Within r2SCAN meta-GGA, Mn6Au2Sn (Cmcm) is found to have a net magnetic moment of 0.0 μB/atom.
Within r2SCAN meta-GGA, H_i in G-phase Ti6Ni16Si7 is found to have a binding energy of one added H atom of 0.79 eV, a volume that one added H atom takes up of 0.1 Å³ and a change of the cell's net moment with one H atom added of 0.00 μB.